First-principles data

When unstrained ZnTe (cubic, F-43m) is measured, the band gap is 2.26 eV (300 K). When unstrained ZnTe (zincblende, F-43m) is measured, the hole mass is 0.6 m_e. Calculations on zincblende zinc telluride (shear strain of +3.6% between the [110] and [001] directions) with HISS yield a calculated direct band gap of 2.513 eV, an orientationally averaged effective hole mass (harmonic average) of 0.259 m_e, a strain-induced change in total energy of 4.050 meV/atom and a τ_shear of 1.281 GPa.
With HSE, we obtain for Zr3TiO8 (P-43m, no. 215) ((001) plane strained biaxially by +2.4%, remaining dimensions unchanged) a calculated direct band gap of 5.074 eV, a strain-induced change in total energy of 18.97 meV/atom and an avg. in-plane stress (+ = tension) of 11.58 GPa.
With DFT-LDA, we obtain for InAl3P4 (Amm2, no. 38) ((100) biaxial strain, ε = -2%) a calculated direct band gap of 1.278 eV.
With HSE06+D3, we obtain for CFN (Pmmn, no. 59) a calculated direct band gap of 7.301 eV and an orientationally averaged effective hole mass (harmonic average) of 2.562 m_e.
Calculations on SrNiO3 (strontium nickelate) (P63mc, no. 186) with HSEsol yield a calculated direct band gap of 3.062 eV.
With AM05, we obtain for Sr2TeSe (P4/mmm, no. 123) a calculated direct band gap of 0.734 eV.
Calculations on IrSbTe (P213, no. 198) ((111) biaxial strain, ε = +2%) with TM yield a calculated direct band gap of 1.022 eV.
With HSE, we obtain for Ga6AsSb5 (Pmm2, no. 25) a calculated direct band gap of 0.693 eV.